{"formula": "non-crystalline Si3N4 with surface concentrations [NH2] = 4.3 nm⁻² and [NH] = 4.3 nm⁻²", "case": "etch step (*N)3SiF + HCl(g) → (*N)2SiClF + *NH (HCl breaking the Si-N back bond), at the Si that starts bonded to F at 1.60, N at 1.73, N at 1.76 and N at 1.78 Å, whose 1.73 Å bond breaks, 1.16 nm² cell", "xc": "r²SCAN+rVV10", "remark": "a proton is already shared or passed in the adsorbed state; one patch of a glass that a learned potential made; one site of one small amorphous model; the surface is metastable, as it has a lower form", "ΔE_ZPE, adsorbed reactant to TS [eV]": -0.04, "zero-point energy term in the adsorption energy of the pre-reaction complex [eV]": 0.18}
{"formula": "amorphous SiO2 with 4.1 OH per nm²", "case": "etch step (*O)3Si(OH) + HF(g) + HF(g) → (*O)3SiF + HF(g) + H2O(g) (HF replacing OH, with a second HF as the proton's relay), at a site where one Si atom starts bonded to O at 1.59, O at 1.61, O at 1.64, O at 1.65 Å, 1.45 nm² cell", "xc": "r²SCAN+rVV10", "remark": "one patch of a glass that a learned potential made; one site of one small amorphous model; the surface is metastable, as it has a lower form", "ZPE(TS) − ZPE(adsorbed state) [eV]": 0.00, "zero-point energy correction to the transition-state energy, relative to the separated reactants [eV]": 0.16, "zero-point-energy correction to the reactant co-adsorption energy before reaction [eV]": 0.17, "ZPE correction to the reaction energy (separated reactants → separated products) [eV]": 0.00}
{"formula": "Si0.5Ge0.5(001)-(2×1) at the Si in-plane lattice parameter (ε = −2.0%), otherwise clean", "case": "reaction SiH2CH3* → SiH2* + CH3* (decomposition of an adsorbed fragment; the group's CH3 moves to a surface Si atom that is two bonds from its site, and its Si atom bonds to a surface Ge atom that is two bonds from its site) at the two atoms of one dimer (Si-SiH2CH3 and Si-H), 2.36 nm² cell", "xc": "r²SCAN+rVV10", "remark": "one random arrangement of the alloy; the reference surface relaxed to a lower form", "zero-point correction to the activation barrier [eV]": -0.04}
{"formula": "Ge(111), with one H on each top Ge atom", "case": "etch step (*Ge)SiH(OH)2 + HCl(g) → *GeH + SiHCl(OH)2(g) (HCl breaking the last Si-Ge back bond), 1.25 nm² cell", "xc": "r²SCAN+rVV10", "ΔE_ZPE, adsorbed reactant to TS [eV]": -0.06, "ZPE correction to the transition-state energy relative to the separated reactants [eV]": 0.01, "zero-point energy term in the adsorption energy of the pre-reaction complex [eV]": 0.06, "ZPE correction to the reaction energy (separated reactants → separated products) [eV]": 0.04}